Calculated properties

1. Zn₃GaN₄ (P4̄3m): r²SCAN D(E) averaged from about 0.4 eV below to about 0.4 eV above E_F 0.591 states/eV per atom, largest normal-mode wavenumber at the simulation cell's Brillouin-zone center 622.7 1/cm, enthalpy of mixing ΔH_mix from the F4̄3m end members ZnN and GaN 9.777 meV per atom